First-principles data

When an O atom (bonded to 1 In and 3 Zn; 3.95 Å from the defect) at interstitial H (charge -1; as a hydroxyl; nearest metals Zn at 2.5 Å, Ga at 2.6 Å, Ga at 2.6 Å, Zn at 2.7 Å and In at 3.0 Å) in InGaZnO4 (amorphous) is calculated with LAK on r2SCAN geometries (remark: such values missed their lab check; a learned potential made the glass; it may ionize in a larger cell; metals trap two of the electrons, and in HSE06 such forms are almost never as stable as charge +1; includes a lasting rearrangement of the glass), the C_Q(¹⁷O) is 2.96 MHz.